Calculated properties

Within DFT (PBEsol), the neutral niobium vacancy (site 1 of 2) in monoclinic NbTe2 (27-atom cell) is found to have a D(E) averaged from about 0.4 eV below to about 0.4 eV above EF of 0.518 states/eV per atom. Within DFT (PBE), a neutral selenium antisite on the sulfur site in a sheet of TaNbS2Se2 (36-atom cell) is found to have a D(E) averaged from about 0.4 eV below to about 0.4 eV above EF of 0.492 states/eV per atom. Within PBE+D3(BJ), an antimony-on-selenium substitution in 1T-PtSe2 (under -2% of biaxial strain in the (0001) plane, 1 in 18) (remark: doubtful: the average over energy may be far from the value at the Fermi level itself, and can even change the other way) is found to have a D(E) averaged from about 0.4 eV below to about 0.4 eV above EF of 0.264 states/eV per atom. HfZr3N4 (Pm-3m) was studied in r2SCAN meta-GGA, where its D(E) averaged from about 0.4 eV below to about 0.4 eV above EF equals 0.307 states/eV per atom. Within DFT (PBE), a neutral cobalt antisite on the nickel site in NiCo2S4 (I41/amd) (28-atom cell) is found to have a D(E) averaged from about 0.4 eV below to about 0.4 eV above EF of 0.596 states/eV per atom. TiTaCN (R3m) was studied in r2SCAN meta-GGA, where its D(E) averaged from about 0.4 eV below to about 0.4 eV above EF equals 0.316 states/eV per atom. A neutral molybdenum antisite on the titanium site in Ti2WMoAl12 (I4/mmm) (32-atom cell) was studied in revTPSS, where its D(E) averaged from about 0.4 eV below to about 0.4 eV above EF equals 0.327 states/eV per atom. A tin-on-hafnium substitution (site 2 of 2) in Hf3Zr2N5 (C2/m) (1 in 9) was studied in DFT (PBE), where its D(E) averaged from about 0.4 eV below to about 0.4 eV above EF equals 0.288 states/eV per atom. Within DFT-LDA, a neutral niobium antisite on the titanium site in TiNbN2 (I41/amd) (32-atom cell) is found to have a D(E) averaged from about 0.4 eV below to about 0.4 eV above EF of 0.471 states/eV per atom. An antimony-on-sulfur substitution (site 6 of 10) in a sheet of Hf2ZrNb2S10 (5% Sb) was studied in DFT (PBEsol), where its D(E) averaged from about 0.4 eV below to about 0.4 eV above EF equals 0.304 states/eV per atom. A neutral Ti vacancy in TiZrN2 (P4/mmm) (32-atom cell) was studied in DFT (PBEsol), where its D(E) averaged from about 0.4 eV below to about 0.4 eV above EF equals 0.397 states/eV per atom. A 2D sheet of YCBr was studied in DFT-LDA, where its D(E) averaged from about 0.4 eV below to about 0.4 eV above EF equals 0.239 states/eV per atom. Within r2SCAN meta-GGA, a neutral germanium antisite on the platinum site (site 5 of 6) in Pt8Ge3Si5 (Cm) (32-atom cell) is found to have a D(E) averaged from about 0.4 eV below to about 0.4 eV above EF of 0.270 states/eV per atom. Within DFT (PBE), a gallium-on-silicon substitution (site 2 of 2) in VSiC2 (P3m1) (1 in 8) (remark: doubtful: the average over energy may be far from the value at the Fermi level itself, and can even change the other way) is found to have a D(E) averaged from about 0.4 eV below to about 0.4 eV above EF of 0.434 states/eV per atom. Hf3P2S3 (P-62m) was studied in DFT (PBE), where its D(E) averaged from about 0.4 eV below to about 0.4 eV above EF equals 0.177 states/eV per atom. Within DFT (PBEsol), a boron-on-carbon substitution (site 2 of 6) in SiC (Pm) (1 in 12) is found to have a D(E) averaged from about 0.4 eV below to about 0.4 eV above EF of 0.053 states/eV per atom. Ga substituting for Ge in Sr2Ni2SiGe (Pmm2) (1 in 4) was studied in DFT (PBEsol), where its D(E) averaged from about 0.4 eV below to about 0.4 eV above EF equals 0.793 states/eV per atom. BaAl4 (I4/mmm) was studied in r2SCAN meta-GGA, where its D(E) averaged from about 0.4 eV below to about 0.4 eV above EF equals 0.253 states/eV per atom. Pb substituting for Na in NaCu2 (Fd-3m) (1 in 8) was studied in PBEsol+SOC, where its D(E) averaged from about 0.4 eV below to about 0.4 eV above EF equals 0.313 states/eV per atom. A silver-on-platinum substitution in Ti2VPt (Fm-3m) (1 in 8) was studied in DFT (PBE), where its D(E) averaged from about 0.4 eV below to about 0.4 eV above EF equals 0.999 states/eV per atom, its spin polarisation near the Fermi level equals -33.64 %, its total spin magnetic moment of the cell equals 6.26 μ_B and its maximum atom-resolved spin moment equals 0.911 μ_B. Within DFT (PBEsol), PtCoO2 (R-3m) (remark: doubtful) is found to have a D(E) averaged from about 0.4 eV below to about 0.4 eV above EF of 0.241 states/eV per atom. Within r2SCAN meta-GGA, SnGe (C2/m) (under +4.5% of biaxial strain in the (010) plane) is found to have a D(E) averaged from about 0.4 eV below to about 0.4 eV above EF of 0.427 states/eV per atom. A bismuth-on-germanium substitution in BeGeAs2 (R3m) (1 in 7) was studied in DFT (PBEsol), where its D(E) averaged from about 0.4 eV below to about 0.4 eV above EF equals 0.126 states/eV per atom. Within TPSS, a sulfur-on-nitrogen substitution in B1 InN (1 in 16) is found to have a D(E) averaged from about 0.4 eV below to about 0.4 eV above EF of 0.055 states/eV per atom.